Formula	Space group	Method	Remark	ΔEf [eV/atom]
ordered Ba0.5Sr0.5HfO3	#123	DFT (r2SCAN)	doubtful: it includes the strain energy of another functional's geometry	-3.7